RPBE on r²SCAN+rVV10 geometries run on single Mg adatom on a free-standing pristine InSe monolayer (remark: not checked against measurements; may not be converged; a lower state that displaces an atom of the sheet isn't counted) finished: permeation barrier across the sheet, referenced to the lowest-energy site = 1.13 eV
rev-vdW-DF2 on r²SCAN+rVV10 geometries run on one Ga atom on free-standing pristine monolayer 1H-WSe2 (remark: not checked against measurements) finished: permeation barrier across the sheet, referenced to the lowest-energy site = 3.92 eV
RPBE-D3(0) on r²SCAN+rVV10 geometries run on one N atom on free-standing graphene with a Stone-Wales defect (remark: r2SCAN+rVV10 missed the one such barrier measured; bonds of the sheet break open; only between two bound sites, not for getting free; leaving the opening costs more; partly strain, at r2SCAN+rVV10's lattice constant) finished: energy barrier for crossing the sheet from the most stable site = 2.04 eV